Simulation summary

## In4PAs2Sb (P3m1, trigonal), P3m1 ordering, 10% unlike pairs
DFT-r2SCAN results
configurational energy relative to the ordered P3m1 structure containing 20% unlike pairs: 0.046 meV per atom

## Bi2Na3 (C2/c, monoclinic), -1.2% uniaxial deformation along [100]
DFT (LDA) results
theoretical bandgap energy: 0.00 eV

## GeSi2 (P-3m1, trigonal), (0001) biaxial strain, ε = -2.4%
PET-MAD-S 1.6 (machine-learned potential) results
ΔE vs. the undeformed cell: 14.84 meV per atom
direction-averaged in-plane stress σ_ip (positive for tension): -4.910 GPa

## ZnSc2SiO6 (P2_1/c, monoclinic)
DFT-PBEsol results
theoretical bandgap energy: 4.26 eV